First-principles data

r2SCAN+D3(BJ) predicts that C4H8N10O8 (space group P-1) (remark: doubtful) has an electron effective mass of 4.40 m_e. DFT-r2SCAN predicts that KCdFBrCl (space group P1, #1) has a formation energy of -2.0 eV/atom. DFT-PBEsol predicts that langasite-type Ca3Al3Si2TaO14 (remark: doubtful) has a hole mass (harmonic mean over directions) of 2.926 m_e. DD-RSH-CAM predicts that SnH8 (space group I-4m2) (at 1 GPa) has a theoretical band gap of 8.6 eV.